Calculated properties

Crystal  Symmetry  Theory  Result
stannite Cu2CdSnS4  -  DFT (PBEsol)  average volume per atom 20.7 Å^3/atom
Mo-Pd-Rh compound MoPd3Rh5  #44  MS-PBEl  electronic density of states near the Fermi level (within about 0.2 eV) 0.935 states/eV per atom